DFT results

r2SCAN+rVV10 run on CrCaF5 [C2/c], Br-for-F substitution (site 2 of 3), site fraction 1/20 finished: net spin magnetisation per cell = 12 μ_B, maximum atom-resolved spin moment = 2.523 μ_B